Computed values

[DFT (PBE)] AgAuBa2Bi2 [P-6m2, #187] (remark: doubtful): near-Fermi-level density of states (DOS, window half-width ≈ 0.2 eV) = 0.053 states/eV per atom
[HSE06@PBE] CdHgMgTe3 [Imm2, #44], (0 1 0) slab, 6.9 Å film: ionization potential = 5.7 eV
[PET-MAD-S 1.6 (machine-learned potential)] Zr3NbB8 [P6/mmm]: mean atomic volume = 10 Å3/atom
[SCAN] diamond cubic Si, (1 1 0) slab, 13.6 Å film, hydrogen-capped: electron affinity χ = 3.7 eV
[DFT (PBE)] S3Sb2, Cd-for-Sb substitution (5-fold site) in a sheet, 8.33% Cd: work function φ = 5.6 eV
[r2SCAN meta-GGA] CSi3 [P3m1]: mean atomic volume = 15 Å3/atom
[DFT (PBEsol)] FeMn [P4/mmm, #123], (1 0 1) slab, 7.9 Å film (remark: doubtful): mean nearest-neighbour distance = 2.306 Å, slab thickness between the outermost nuclei = 5.808 Å, separation of the closest pair of atoms = 2.296 Å
[r²SCAN+D4] In3Ga2Al3N8 [Pm], C substituting for N (site 5 of 8), 6.25% C: M_tot per cell = 1 Bohr magnetons, maximum spin magnetic moment on a single atom = 0.328 Bohr magnetons
[DFT (PBE)] AgPS3 [C2/m]: formation energy per atom = -0.2 eV atom⁻¹
[DFT (PBE)] C-type Lu2O7Si2, neutral missing Si atom, 33-atom cell: average outward relaxation of the first-neighbor shell around the defect = 0.140 Å, maximum displacement of a host atom from its unrelaxed position = 0.476 Å
[r2SCAN meta-GGA] CaI2 [Pnnm], (001) surface, 13.7 Å film: mean nearest-neighbour distance = 3.063 Å, slab thickness between the outermost nuclei = 11.91 Å, separation of the closest pair of atoms = 3.011 Å
[DFT (PBEsol)] wurtzite GaAs [P63mc] (remark: doubtful: it includes the strain energy of another functional's geometry): formation energy per atom = -0.3 eV atom⁻¹ [experimental value: GaAs (F-43m): formation enthalpy = -71 kJ/mol (298 K)]
[DFT (PBE)] Sb2SeTe2, two-dimensional crystal (remark: doubtful): electron affinity χ = 4.0 eV
[PBE+D3(BJ)] Al2GaIn3N6 [Cm, #8], C-for-N substitution (site 4 of 4), 1 in 24: calculated largest energy gap near the Fermi level = 0.315 eV, calculated gap between the highest occupied and lowest unoccupied levels = 0.000 eV
[DFT (PBE)] O3SSr [P21/m, #11]: total (electronic + ionic) dielectric constant = 10
[HSE06@PBE] wurtzite CdSe [P63mc, #186], (10-10) slab, 7.5 Å film: electron affinity χ = 4.1 eV [experimental value: CdSe (wurtzite, P63mc): electron affinity = 4.95 eV (300 K)]